Computed values

a 2-atom cobalt cluster supported on β-Si3N4(10-10) bearing 4.5 NH2 and 4.5 NH per square nanometre (most stable cluster geometry obtained, surface reaction not included) was studied in rev-vdW-DF2 (remark: the same calculation in r2SCAN+rVV10 missed its lab check; may include a change of the surface itself; an atom lies within the surface), where its binding energy per atom relative to isolated adatoms (positive = bound) equals 1.09 eV and its detachment energy of one atom to an isolated adatom equals 2.18 eV.
Within RPBE, a 5-atom Sb cluster on bare RuO2(110) (lowest form found, unreacted with the surface) (remark: the same calculation in r2SCAN+rVV10 missed its lab check; the slab's magnetism may be an artefact) is found to have a binding energy per atom relative to isolated adatoms (positive = bound) of 0.53 eV, a per-atom atomization energy of the supported cluster, to free atoms and the bare surface of 2.56 eV and a dissociation energy into adsorbed 3-atom and 2-atom clusters of 0.34 eV.
Within DFT-PBEsol, a 3-atom Nb cluster on the bare MgO(100) surface (most stable cluster geometry obtained, surface reaction not included) (remark: the same calculation in r2SCAN+rVV10 missed its lab check) is found to have a binding energy per atom relative to isolated adatoms (positive = bound) of 2.61 eV, a detachment energy of one atom to an isolated adatom of 3.25 eV and an energy per atom relative to the bulk metal of 3.36 eV.
Within r²SCAN+rVV10, Pt_2/ML-MoTe2 (ML = monolayer) (most stable cluster geometry obtained, surface reaction not included) (remark: this method missed its lab check) is found to have a binding energy per atom relative to isolated adatoms (positive = bound) of -0.02 eV, a detachment energy of one atom to an isolated adatom of -0.04 eV, an energy per atom relative to the bulk metal of 2.51 eV and a per-atom atomization energy of the supported cluster, to free atoms and the bare surface of 3.60 eV.
Sb_6/TiO2(110) (rutile, clean surface) (most stable cluster geometry obtained, surface reaction not included) was studied in r²SCAN+rVV10 (remark: this method missed its lab check; depends on the slab's thickness), where its binding energy per atom relative to isolated adatoms (positive = bound) equals 1.19 eV, its detachment energy of one atom to an isolated adatom equals 1.18 eV, its per-atom atomization energy of the supported cluster, to free atoms and the bare surface equals 2.50 eV, its dissociation energy into adsorbed 4-atom and 2-atom clusters equals 1.13 eV and its dissociation energy into adsorbed 3-atom and 3-atom clusters equals 0.60 eV.
a 6-atom Rh cluster on CH3-terminated Si(111), with one CH3 per top-layer Si atom (most stable cluster geometry obtained, surface reaction not included) was studied in HSE06+D3(BJ)//r²SCAN+rVV10 (remark: the same calculation in r2SCAN+rVV10 missed its lab check; may include a change of the surface itself; an atom lies within the surface; the lowest form lies wholly beneath the top layer; the flat form isn't level), where its binding energy per atom relative to isolated adatoms (positive = bound) equals 1.06 eV.
Sb_5 on TiN(111):O, with O in all sites of the next N layer (most stable cluster geometry obtained, surface reaction not included) was studied in RPBE (remark: the same calculation in r2SCAN+rVV10 missed its lab check; a cluster changed between flat and heaped in this method; an idealized termination; the flat form isn't level), where its binding energy per atom relative to isolated adatoms (positive = bound) equals 1.84 eV, its detachment energy of one atom to an isolated adatom equals 1.59 eV, its per-atom atomization energy of the supported cluster, to free atoms and the bare surface equals 2.07 eV and its dissociation energy into adsorbed 3-atom and 2-atom clusters equals 2.44 eV.
5-atom zinc nucleus on α-cristobalite SiO2(101) bearing 4.9 single (non-geminal) silanols per nm² (most stable cluster geometry obtained, surface reaction not included) was studied in r²SCAN+rVV10 (remark: this method missed its lab check; a larger cell may hold a lower, longer shape), where its binding energy per atom relative to isolated adatoms (positive = bound) equals 0.33 eV, its detachment energy of one atom to an isolated adatom equals 0.27 eV, its energy per atom relative to the bulk metal equals 1.20 eV, its per-atom atomization energy of the supported cluster, to free atoms and the bare surface equals 0.48 eV and its dissociation energy into adsorbed 3-atom and 2-atom clusters equals 1.00 eV.